Simulation summary

## Zn₂Hg₃SeTe₄ (Imm2, orthorhombic), (010) slab, 4.4 Å thick layer
HISS results
EA: 3.35 eV

## SbSeCl (R3̄m, rhombohedral), 2D form, layer count 3
PBEsol+D3(BJ) results
remark: doubtful
EA: 5.50 eV

## Al₂InScN₄ (C2/m, monoclinic), (010) slab, 7.6 Å thick layer
r2SCAN+rVV10 results
EA: 4.16 eV

## TlAgI₂ (I4/mcm, tetragonal), (100) slab, 12.3 Å thick layer
r2SCAN+SOC results
EA: 4.57 eV